Simulation summary

lead tin antimonide (PbSnSb<sub>2</sub>) (R3m) | PBE+D3(BJ) | density: 5.906 g/cm³ | average nearest-neighbor distance: 2.863 Å | a-axis lattice constant: 4.437 Å | unit-cell parameter c: 28.17 Å | mean distance between the Sb site and its first-shell neighbors: 2.904 Å